Computed values

| formula | space group | case | theory | result |
|---|---|---|---|---|
| TaNb2VN4 | Pmm2 | Pb substituting for Ta, 1 in 4 | r2SCAN | unit cell dimension a 2.931 Å; b-axis lattice constant 5.703 Å; length of lattice vector c 5.070 Å; mean distance between the dopant and its 6 nearest neighbours 2.372 Å; atomic volume change ΔΩ/Ω_0 2.627 % |
| rhombohedral AuCoS2 | R-3m, No. 166 | Mn substitutional on Co, 1 of 7 replaced | r2SCAN | unit cell dimension a 3.378 Å; length of lattice vector c 20.84 Å; mean distance between the dopant and its 6 nearest neighbours 2.375 Å; atomic volume change ΔΩ/Ω_0 2.035 % |
| Au3Ag | Pmm2 | - | r2SCAN | unit cell dimension a 2.882 Å; b-axis lattice constant 4.828 Å; length of lattice vector c 5.039 Å |
| tetragonal CaCoMnGe2 | I-4m2, No. 119 | - | r2SCAN | unit cell dimension a 4.064 Å; length of lattice vector c 10.49 Å |